Simulation summary

| Formula | Space group | Case | Method | Remark | Surface energy [J/m2] |
|---|---|---|---|---|---|
| BaAg$_2$SiS$_4$ | I$\bar{4}$2m | (001) facet | r²SCAN | - | 0.4 |
| RaSbO$_2$Br | Cmcm | (041) facet | r²SCAN+rVV10 | - | 0.6 |
| cubic PbTiO$_3$ | Pm$\bar{3}$m | (100) facet | r²SCAN | - | 0.8 |
| half-Heusler ZrNiSn | - | (100) facet, without spin polarization | r²SCAN | - | 2.0 |
| BaGe$_7$P$_{12}$ | R$\bar{3}$ | (11$\bar{2}$3) facet | r²SCAN | perhaps lowered by a distortion | 0.0 |
| PtSi$_3$P$_2$ | P1 | (10$\bar{1}$) facet | r²SCAN | may be polar | 1.4 |
| Gd$_2$IrHg intermetallic | P4/mmm | (110) facet | r²SCAN+rVV10 | - | 1.1 |
| HfTiRu$_2$ intermetallic | Fm$\bar{3}$m | (111) facet | r²SCAN | - | 2.9 |
| LaPdPtGa$_2$ intermetallic | P4/nmm | (113) facet | r²SCAN | - | 1.2 |
| barium copper osmium oxide (Ba$_2$CuOsO$_6$) | I4/mmm | (112) facet | r²SCAN | - | 0.7 |
| Sc3CuGa2 | P-3m1 | (0001) surface | r²SCAN | - | 1.4 |
| tin selenide (Sn$_5$Se$_6$) | C2/m | (131) facet | r²SCAN+rVV10 | - | 0.3 |
| magnesium rhodium phosphide (Mg$_4$Rh$_7$P$_6$) | Im$\bar{3}$m | (211) facet | r²SCAN | - | 1.4 |
| TiV$_5$ intermetallic | P$\bar{1}$ | (110) facet | PBEsol | - | 2.6 |
| barium palladium antimonide (BaPd$_2$Sb$_2$) | P4/nmm | (100) facet | r²SCAN | - | 0.7 |
| Tl3S2 | Pm | (11-2) surface | r²SCAN+rVV10 | - | 0.4 |
| CuPS$_3$ | P4$_2$/mnm | (100) facet | r²SCAN+rVV10 | - | 0.3 |
| Cs2LiBiF6 | Fm-3m | (110) surface | r²SCAN | - | 0.3 |
| Sc$_3$Ni$_3$Ga intermetallic | Cmcm | (113) facet, without spin polarization | r²SCAN | - | 1.6 |
| Cs$_3$AuPb$_4$ intermetallic | Pmmn | (110) facet | r²SCAN | - | 0.2 |
| lanthanum thorium silicide (LaTh$_2$Si$_6$) | P6/mmm | (10$\bar{1}$0) facet | r²SCAN | - | 0.9 |
| zinc ruthenium oxide (ZnRuO$_4$) | P2/c | (101) facet | r²SCAN | - | 0.7 |
| InGaAsP | R3m | (11$\bar{2}$0) facet | r²SCAN | - | 0.6 |
| calcium lanthanum hydride (CaLa$_3$H$_8$) | Pm$\bar{3}$m | (211) facet | r²SCAN | - | 1.0 |
| P2Cl4 | P21/c | (110) surface | r²SCAN+rVV10 | - | 0.1 |
| Ti$_2$MnCu intermetallic | Fm$\bar{3}$m | (100) facet, without spin polarization | r²SCAN | - | 2.6 |
| Nb3Co3C | Fd-3m | (111) surface | r²SCAN | - | 2.4 |
| SrFeSbO$_5$ | C2/c | (110) facet | r²SCAN+U | - | 1.3 |
| Co$_4$GaSn$_3$ intermetallic | R3 | (0001) facet | r²SCAN | - | 1.1 |
| rubidium sodium zinc oxide (RbNaZn$_3$O$_4$) | Cm | (100) facet | r²SCAN | - | 0.6 |
| calcium iron rhodium oxide (Ca$_3$FeRhO$_6$) | R$\bar{3}$c | (11$\bar{2}$0) facet | r²SCAN | - | 1.1 |
| vanadium cobalt boride (VCoB$_3$) | Cmcm | (111) facet, without spin polarization | r²SCAN | - | 2.6 |